Calculated properties

Within PBEsol on HSE06 geometries, N at an interstitial site in baddeleyite (zirconium(IV) oxide) (charge -2, spin 1/2, about C1 symmetry, nucleus: Zr with 7 O at 2.08 to 2.40 Å and 1 N at 2.12 Å, 2.12 Å from the atom with the most spin) (remark: this charge is never the stable one) is found to have a quadrupole coupling eQVzz/h of ⁹¹Zr of 31.2 MHz and a net spin on the atom (in its Voronoi cell) of -0.015 electrons.